Computed values

Ga7PdBa2 in P-4m2 | r2SCAN meta-GGA | volume-normalised absorption cross-section of a small spherical particle in water over 400–700 nm: 14 μm²/μm³ | volume-normalised absorption cross-section of a small spherical particle in water over 700–1350 nm: 5.5 μm²/μm³
Hf5ZrN6 in C2/m | r2SCAN meta-GGA | volume-normalised absorption cross-section of a small spherical particle in water over 400–700 nm: 67 μm²/μm³ | volume-normalised absorption cross-section of a small spherical particle in water over 700–1350 nm: 0.55 μm²/μm³